Computed values

r²SCAN run on trigonal RuRe3Ti5 (P3m1), (0001) surface finished: molecular CH4 adsorption energy (DFT, r2SCAN) = -0.24 eV
r²SCAN run on tetragonal UCaB4C4 (P4/mnc), (001) surface finished: molecular CH4 adsorption energy (DFT, r2SCAN) = -0.23 eV
r²SCAN run on monoclinic Al4LaC3N (C2/m), (201) surface finished: molecular CH4 adsorption energy (DFT, r2SCAN) = -0.19 eV
r²SCAN run on tetragonal Cu2Pt19Ir3Si12 (P-42m), (113) surface finished: molecular CH4 adsorption energy (DFT, r2SCAN) = -0.13 eV
r²SCAN run on orthorhombic RuHfY2 (Pnma), (010) surface finished: molecular CH4 adsorption energy (DFT, r2SCAN) = -0.16 eV
r²SCAN run on trigonal MgBaO2 (P3121), (10-10) surface finished: molecular CH4 adsorption energy (DFT, r2SCAN) = -0.18 eV
r²SCAN run on orthorhombic TiZn2ON2 (Cmc21), (010) surface finished: molecular CH4 adsorption energy (DFT, r2SCAN) = -0.56 eV
r²SCAN run on hexagonal Ir3Sc5 (P63/mcm), (0001) surface finished: molecular CH4 adsorption energy (DFT, r2SCAN) = -0.25 eV
r²SCAN run on hexagonal Cu5RhSr6As6 (P-62m), (11-22) surface finished: molecular CH4 adsorption energy (DFT, r2SCAN) = -0.19 eV
r²SCAN run on Zr2Ir2SnTe (P-4m2), (112) surface finished: molecular CH4 adsorption energy (DFT, r2SCAN) = -0.31 eV
r²SCAN run on hexagonal AlBeSm3O7 (P63), (11-20) surface finished: molecular CH4 adsorption energy (DFT, r2SCAN) = -0.31 eV
r²SCAN run on tetragonal Al8ZnPt4Ni6Ti (I4/mmm), (1110) surface finished: molecular CH4 adsorption energy (DFT, r2SCAN) = -0.25 eV
r²SCAN run on orthorhombic Zn5Ba4As4O3 (Pmna), (310) surface finished: molecular CH4 adsorption energy (DFT, r2SCAN) = -0.17 eV
r²SCAN run on K14Zn3As6O (R-3), (0001) surface finished: molecular CH4 adsorption energy (DFT, r2SCAN) = -0.20 eV
r²SCAN run on cubic TiMg6O8 (Fm-3m), (311) surface finished: molecular CH4 adsorption energy (DFT, r2SCAN) = -0.36 eV
r²SCAN run on rhombohedral InCu21Rh6RuMg13 (R3), (0001) surface finished: molecular CH4 adsorption energy (DFT, r2SCAN) = -0.16 eV
r²SCAN run on rutile (TiO2), (100) surface finished: molecular CH4 adsorption energy (DFT, r2SCAN) = -0.07 eV
r²SCAN run on monoclinic GaRu2As (P21), (100) surface finished: molecular CH4 adsorption energy (DFT, r2SCAN) = -0.25 eV